formula	symmetry	system	theory	result
PtAu3	I4/mmm	-	r2SCAN	K$_{0}$ 180 GPa
chlorine monofluoride	I4mm	-	BSE on r2SCAN	linear dichroism in F K-edge XAS 12.31 Mb; BSE core-exciton binding energy of the first F K-edge peak 6.6 eV
BiCu$_{2}$Y$_{5}$	I4/mcm	-	r2SCAN	transport spin polarisation P$_{t}$ (negative for minority spin) 0.00 %; lowest plasma frequency ω$_{p}$ along any direction 1.95 eV; ω$_{p}$ (maximum over directions) 2.37 eV; resistivity scaling figure of merit ρ$_{0}$ × λ 25.3 10⁻¹⁶ Ω m²; (ρλ)_min (best transport axis) 21.2 10⁻¹⁶ Ω m²; resistivity scaling figure of merit ρ$_{0}$ × λ (worst axis) 28.1 10⁻¹⁶ Ω m²
GaAlN2	R3m	-	r2SCAN	crystal density 4.75 g/cc; energy above the lowest-energy combination of other phases 20 meV/atom; atomization energy per atom 5.12 eV atom⁻¹
ordered RuGe$_{0.5}$Si$_{0.5}$	P2$_{1}$	temperature: 300	Boltzmann equation in PET-MAD, on a structure that the potential relaxed and DFT didn't	mean phonon thermal conductivity κ$_{ph}$ at 300 K from the Peierls-Boltzmann equation with a learned interatomic potential 6.90 W m-1 K-1; highest principal lattice thermal conductivity at 300 K from the Peierls–Boltzmann equation with a machine-learned force field 7.10 W m-1 K-1; smallest eigenvalue of κ$_{lat}$ (ML potential, phonon BTE, T = 300 K) 6.62 W m-1 K-1; max/min LTC anisotropy at 300 K (MLIP-BTE) 1.07; average lattice thermal conductivity without isotope scattering at 300 K from the Boltzmann transport equation with a machine-learned interatomic potential 7.04 W m-1 K-1; mean frequency-normalised phonon linewidth at 300 K from MLIP-based Boltzmann transport 1.15 %
Sc2Ti2O7	C2/m	-	HSE06	E$_{form}$ -3.5 eV atom⁻¹
(100) RhSr$_{2}$ surface	I4/m	-	r2SCAN	workfunction 2.4 eV
Ni$_{4}$GeTe$_{2}$	R-3m	-	PBEsol	K$_{0}$ 70 GPa
wurtzite-stannite CdCu$_{2}$SiSe$_{4}$	-	-	HSE06	computed E$_{g}$ (direct) 1.57 eV
Be$_{5}$Co	F-43m	-	OFR2	magnetic moment 0.0 μ_B/atom
(110) IrGaTeO$_{6}$ surface	P4$_{2}$nm	-	r2SCAN	γ$_{surf}$ 1.0 J/m^2
Sc$_{3}$TeSe	R3m	-	a learned potential, on a structure that the potential relaxed and DFT didn't	V$_{MLIP}$ (MLIP-relaxed geometry, not DFT-relaxed) 23.43 Å^3/atom; E$_{f}$ (MLIP energy and geometry, not DFT-relaxed) -1.162 eV atom⁻¹; ΔE$_{MLIP}$ vs. competing phases (MLIP-relaxed, not DFT-relaxed) 108 meV/atom